Formula  Symmetry  System  Theory  Remark  E_surf [J m⁻²]  measured
Tl₂ZnTe₂ (010) surface  Ibam  -  r²SCAN  -  0.11  -
Li₂S (lithium sulfide)  P6₃/mmc  (11-26) surface  r2SCAN+D4  -  0.09  -
Sc₃Hf₂TaB₁₂ (11-22) surface  P6/mmm  -  r²SCAN  -  2.90  -
Rb₃Au₃Zn₄ (10-12) surface  P-3m1  -  r²SCAN  -  0.49  -
Sr3Bi4O9  Cc  (111) surface  r²SCAN  -  0.54  -
Sr₂CdBi₂ (011) surface  Cmc2₁  -  r2SCAN+rVV10  -  0.65  -
Bi₄As₃Te (101) surface  Pm  -  r2SCAN+rVV10  -  0.39  -
hexagonal close-packed aluminum (10-10) surface  -  -  r²SCAN  -  0.86  Al (Fm-3m): mean surface energy 1.14 J/m² (at 23-32% of melting temperature, possibly oxidized surface, void annealing)
CsNdCuTe3  P21/m  (100) surface  r2SCAN+rVV10  -  0.38  -
RaHg  Cmcm  (150) surface  r²SCAN  -  0.41  -
SrNbO₃ (121) surface  Imma  -  r²SCAN  -  1.46  -
delafossite AuAlO₂ (01-15) surface  R-3m  -  r²SCAN  -  1.30  -
Ca₅Ge₂N₆ (131) surface  C2/m  -  r²SCAN  -  1.05  -
Ca₅Hg₇O₁₂ (11-3) surface  C2/c  -  r²SCAN  may be polar  0.67  -
SrAg₄Au (0001) surface  P-6m2  -  PBEsol  -  0.94  -
TlNbI3Br2Cl  P1  (111) surface  r2SCAN+rVV10  -  0.11  -
BeAlB₄ (0001) surface  P6/mmm  -  r²SCAN  -  0.87  -
SrLaAlSiO₆ (110) surface  F-43m  -  r²SCAN  -  1.55  -
Ag₃SbSe₂S₂ (110) surface  Pmn2₁  -  r2SCAN+rVV10  -  0.34  -
ScAsTe₃ (102) surface  Pnma  -  r2SCAN+rVV10  may be polar  0.27  -
V₂O₅ (vanadium pentoxide)  C2  (100) surface  r2SCAN+rVV10  -  0.52  -
V₃W₆Mo₂ (710) surface  C2/m  -  r²SCAN  -  3.47  -
(C2H6)(CH4)(HCl)2(PCl2F)  P-1  (21-1) surface  r2SCAN+rVV10  perhaps lowered by a distortion  0.08  -
Mn2SbTe  P-6m2  (11-22) surface  r²SCAN  perhaps lowered by a distortion  0.58  -
trirutile nickel antimonate (210) surface  -  -  r2SCAN+U  may be polar  1.65  -
MnGeN₂ (manganese germanium nitride)  I-42d  (112) surface  r²SCAN  may be polar  1.79  -
Tl2ZnSiTe4  I-42m  (310) surface  r2SCAN+rVV10  -  0.39  -
Zr₃W₃Sb₄Te₁₀ (02-21) surface  R3m  -  r2SCAN+rVV10  may be polar  0.90  -
HfAs₂S₂ (0001) surface  R-3m  -  r2SCAN+rVV10  -  0.13  -
Bi₂Ti₂O₇ (bismuth pyrotitanate)  P3₂  (01-11) surface  r²SCAN  -  0.84  -
PtBe₄Al (111) surface  F-43m  -  r²SCAN  -  1.51  -
TiW₃N₄ (100) surface  Pm-3m  -  r²SCAN  perhaps lowered by a distortion  0.39  -